First-principles data

crystal  symmetry  case  functional  result
trigonal MoHfN2  P-3m1, No. 164  biaxial ε_∥ = +3%, (0001) plane  PBE  E_strain 28.56 meV atom⁻¹; ⟨σ_∥⟩ (tension positive) 13.23 GPa
orthorhombic Si3GeSn2  Imm2, No. 44  biaxial ε_∥ = -1%, (001) plane  GFN1-xTB (tight binding)  E_strain 1.665 meV atom⁻¹; ⟨σ_∥⟩ (tension positive) -0.853 GPa
wolframite-type MgWO4  P2/c  +0.8% biaxial strain in the (100) plane  AM05  E_strain 1.047 meV atom⁻¹; ⟨σ_∥⟩ (tension positive) 1.863 GPa
Ni2GaSb  Pmn21  +1.2% biaxial strain in the (001) plane  PET-MAD-S 1.6 (machine-learned potential)  E_strain 1.430 meV atom⁻¹; ⟨σ_∥⟩ (tension positive) 1.228 GPa
alpha-quartz SiO2  P3221, No. 154  [1-100] axis strained uniaxially by +3%  r2SCAN  E_strain 2.641 meV atom⁻¹; applied uniaxial stress (σ > 0 for tension) 2.261 GPa
MgAgAs-type NiLuSb  -  +3.6% equibiaxial strain in (111), other strain components zero  MACE-MPA-0 (machine-learned potential)  E_strain 36.79 meV atom⁻¹; ⟨σ_∥⟩ (tension positive) 7.244 GPa
hexagonal SnCu3  P63/mmc, No. 194  -3% equibiaxial strain in (0001), other strain components zero  PET-OMat-S (machine-learned potential)  E_strain 19.49 meV atom⁻¹; ⟨σ_∥⟩ (tension positive) -7.939 GPa
InGaPSb  R3m  -1.5% biaxial strain in the (0001) plane, other dimensions held  PBEsol  E_strain 5.276 meV atom⁻¹; ⟨σ_∥⟩ (tension positive) -2.107 GPa